Calculated properties

According to DD-PBE0 on HSE06 geometries, interstitial N in BN (F-43m) (charge 0, spin 1/2, about D2 symmetry, nucleus: B with 4 N at 1.44 to 1.60 Å, 1.44 Å from the atom with the most spin, mean of 4 alike) has a ¹¹B Fermi contact term A_iso of 12.5 MHz, an A_dip(¹¹B) (A∥ = A_iso + 2A_dip) of 4.88 MHz, a ¹¹B nuclear quadrupole coupling eQV_zz/h of 0.70 MHz and an integrated spin magnetization in the atom's Voronoi volume of 0.016 electrons.

At the r2SCAN on HSE06 geometries level, the B_Si-O_C complex in 4H-SiC (P6_3mc, hexagonal) (4H polytype, charge 0, spin 1/2, on the hexagonal site of C and the quasi-cubic site of Si, about Cs symmetry, nucleus: B with 3 C at 1.65 Å, part of the defect and with the most spin) (remark: in a test radical the isotropic part was over 25% off the all-electron value) shows a ¹¹B Fermi contact term A_iso of 63.7 MHz and an A_dip(¹¹B) (A∥ = A_iso + 2A_dip) of 19.7 MHz.

According to HSE06, the B_Si-P_Si complex in alpha-quartz SiO2 (charge -1, spin 1/2, about C1 symmetry, nucleus: B with 4 O at 1.46 to 1.49 Å, part of the defect, 2.83 Å from the atom with the most spin) (remark: this charge is never the stable one; in a test radical the isotropic part was over 25% off the all-electron value) has a ¹¹B Fermi contact term A_iso of -5.03 MHz and an A_dip(¹¹B) (A∥ = A_iso + 2A_dip) of 1.33 MHz.